First-principles data

crystal; symmetry; theory; theoretical minimum direct band gap [eV]; median optical transition energy [eV]
tetragonal Li₂CuPS₄; I4̄2m, tetragonal; HSE06; 2.934; 7.147